First-principles data

When a neutral Sn vacancy (site 1 of 4) in ordered Sn0.4Si0.6 in Cm (supercell size: 30 atoms) is calculated with hybrid DFT (HSE06) (remark: doubtful: a label or description may not fit the structure that was computed), the electronic DOS in a window of about ±0.4 eV centered on the Fermi energy is 0.088 states/eV per atom.

When a substitutional Cr impurity at the W site in a sheet of ordered W0.5Mo0.5Te2 (1 out of 6) is calculated with DFT (PBEsol), the electron affinity is 3.91 eV.

When Al substituting for Ga (site 4 of 5) in In3Ga5Se6S2 in Pm (1 in 10) is calculated with HSE06+D3(BJ), the computed largest gap near EF is 1.640 eV and the computed E_gap (HOMO-LUMO) is 1.640 eV.

We ran PET-OMAD-S (machine-learned potential) on Ca5ZnPb3 in P63/mcm (remark: without LO-TO splitting) and found that its highest optical phonon frequency at Γ is 222 cm^-1.

When CdCa2O3 (001) in Immm (20.0 Å thick film) is calculated with DFT (LDA), the ionization potential (IP) is 3.76 eV.

When Ti10TaNbSb4 in I-42m is calculated with PET-MAD-S 1.6 (machine-learned potential), the Hill-averaged shear modulus GH is 45.41 GPa, the E_Hill is 121.1 GPa, the largest normal-mode wavenumber at the simulation cell's Brillouin-zone center is 305.5 cm^-1, the alloy formation enthalpy from the P-4m2 parent compounds Ti5TaSb2 and Ti5NbSb2 is -0.464 meV atom⁻¹, the Poisson's ratio from the Hill-averaged bulk and shear moduli is 0.334 and the longitudinal wave velocity of the polycrystalline aggregate is 4.999 km/s.

When a neutral Ag vacancy (site 2 of 2) in NaAg2SbBr6 in R3 (30-atom cell) is calculated with DFT (LDA) (remark: doubtful: the moment doesn't fit the electron count, so bands are partly filled on this k-mesh), the total spin moment ms of the cell is 0.765 Bohr magnetons and the max. atomic spin moment ms is 0.080 Bohr magnetons.

We ran SCAN+rVV10 on the (110) surface of TiRhAs in F-43m (4.1 Å film) and found that its electron affinity is 3.86 eV.

We ran PET-OMat-S (machine-learned potential) on a substitutional Cd impurity at the Ga site in GaZn2AgSe4 in Pm (1 out of 4) and found that its substitutional energy is 0.09 eV.

We ran r²SCAN+rVV10 on the (10-10) surface of NiZn2Al6 in P-62m (6.0 Å film) and found that its work function Φ is 4.55 eV.

When a thin film exposing the (11-20) face of NaKGe2As2 (roughly 8 Å in thickness, outermost Na sites occupied by Li) is calculated with hybrid DFT (HSE06) (remark: doubtful: the cells may differ in a second way, such as a distortion that only some of them made, so their differences needn't come from the stated change), the electron affinity is 2.09 eV.

We ran hybrid DFT (HSE06) on the neutral Li interstitial in Cu3FrS2 in P-3m1 (36-atom supercell, referenced to the pure elements) (remark: doubtful: it includes the strain energy of another functional's geometry) and found that its E_form is 0.81 eV.

We ran DFT (LDA) on PdAg4Zn5 in P4/mmm (remark: doubtful: it includes the strain energy of another functional's geometry) and found that its ΔHf is -0.14 eV atom⁻¹.

We ran r²SCAN+rVV10 on Ti2RuNiSb2 in I-42d and found that its volume is 18.0 Å^3/atom.

We ran r²SCAN+rVV10 on neutral interstitial Ge in Sr3GeO in Imma (30-atom supercell, referenced to the pure elements) and found that its E_form is 1.38 eV.

We ran vdW-DF2 on neutral Zn on the Cd site (site 2 of 3) in Zn2Cd3MgO6 in Pm (24-atom supercell, referenced to the pure elements) (remark: doubtful: it includes the strain energy of another functional's geometry) and found that its E_form is -1.67 eV.